With r²SCAN molecular dynamics, we obtain for a recoiling Mg atom in MgO in Fm-3m (bonded to 6 O, 184-atom cell at 0 K, kicked along [-0.1 0.11 -1], 8° from pointing at a bonded neighbour, on a line that passes 0.3 Å from the O atom 2.1 Å ahead) (remark: this method missed its lab check in oxides; from the kinematics of one head-on collision with a free atom) a threshold Xe ion energy for any lasting displacement damage of 176 eV and an E_min of electrons to transfer Ed (any surviving defect) of 635 keV.